First-principles data

InP(110) (initially clean) + 8.2 HCl(ads) per nm² (surface unit cell of 1.47 nm²) was studied in r²SCAN+rVV10 (remark: a rebuilt layer, which a real surface needn't reach; from a provisional projection), where its mean ICOHP of the intact back bonds to P before the modification (surface In bonded to 1 Cl of the added atoms) equals -4.35 eV and its mean ICOHP of the intact back bonds to P after the modification (surface In bonded to 1 Cl of the added atoms) equals -4.64 eV.